{"compound": "aqueous conversion of [Ce(NO2)(H2O)7]²⁺ (distorted capped square antiprismatic, doublet, ligand bound by 2 O) to [Ce(NO2)(H2O)8]²⁺ (capped square antiprismatic, doublet, ligand bound by 1 O)", "system": "balanced by liquid water; ligand, in any protonation state: nitrite", "method": "PBE0-D3(BJ)/SMD//B3LYP-D4 with no outer waters", "remark": "not checked against measurements", "ΔG° at 25 °C [kJ mol⁻¹]": 14.5}